Simulation summary

| Formula | Space group | observed | Functional | Remark | Result |
|---|---|---|---|---|---|
| TaWZr2C4 | R-3m | - | PET-MAD-S 1.6 (machine-learned potential) | - | elastic stiffness constant C44 192.3 GPa; ν (Hill average) 0.244; polycrystalline longitudinal elastic wave velocity v_l 6.533 km s⁻¹; S-wave velocity of the polycrystalline material 3.800 km s⁻¹; Debye temperature Θ_D from the average sound velocity 551.7 K |
| Ce2CoRuSi2 | #115 | - | MACE-MPA-0 (machine-learned potential) | - | elastic stiffness constant C44 10.62 GPa; ν (Hill average) 0.325; polycrystalline longitudinal elastic wave velocity v_l 3.817 km s⁻¹; S-wave velocity of the polycrystalline material 1.944 km s⁻¹; Debye temperature Θ_D from the average sound velocity 242.5 K |
| PtCo8 | #139 | - | PET-OMat-S (machine-learned potential) | - | elastic stiffness constant C44 134.3 GPa; ν (Hill average) 0.268; polycrystalline longitudinal elastic wave velocity v_l 5.231 km s⁻¹; S-wave velocity of the polycrystalline material 2.947 km s⁻¹; Debye temperature Θ_D from the average sound velocity 432.8 K |
| Ir2Pt3 | #166 | - | PET-OMat-S (machine-learned potential) | - | elastic stiffness constant C44 66.91 GPa; ν (Hill average) 0.347; polycrystalline longitudinal elastic wave velocity v_l 4.277 km s⁻¹; S-wave velocity of the polycrystalline material 2.071 km s⁻¹; Debye temperature Θ_D from the average sound velocity 280.0 K |
| Li2KAsI6 | #148 | - | MACE-MPA-0 (machine-learned potential) | - | elastic stiffness constant C44 3.48 GPa; ν (Hill average) 0.250; polycrystalline longitudinal elastic wave velocity v_l 2.053 km s⁻¹; S-wave velocity of the polycrystalline material 1.185 km s⁻¹; Debye temperature Θ_D from the average sound velocity 114.9 K |
| Cu | Fm-3m | C44 = 75 GPa (from elastic measurements), Poisson's ratio = 0.36 (>99.95% purity), longitudinal speed of sound = 4700 m/s (mean value), transverse speed of sound = 2300 m/s, or 2.3 km/s (fcc), Debye temperature = 315 K (3-layer polytype, calorimetric, Debye curve matched to heat capacity at half of 3R) | r2SCAN | - | elastic stiffness constant C44 91.16 GPa; ν (Hill average) 0.342; polycrystalline longitudinal elastic wave velocity v_l 5.075 km s⁻¹; S-wave velocity of the polycrystalline material 2.490 km s⁻¹; Debye temperature Θ_D from the average sound velocity 369.0 K |
| ZrOsCoGa | F-43m | - | PBEsol | - | elastic stiffness constant C44 94.27 GPa; ν (Hill average) 0.322; polycrystalline longitudinal elastic wave velocity v_l 5.272 km s⁻¹; S-wave velocity of the polycrystalline material 2.703 km s⁻¹; Debye temperature Θ_D from the average sound velocity 369.2 K |
| LaPdAl | #187 | - | PET-OMAD-S (machine-learned potential) | doubtful: it relaxed to a cell whose proportions differ from the given one's by over 8% | elastic stiffness constant C44 19.37 GPa; ν (Hill average) 0.433 |